DFT results

LaPdAs2 (space group P4/nmm); r2SCAN meta-GGA; ρ 7.48 g/cm3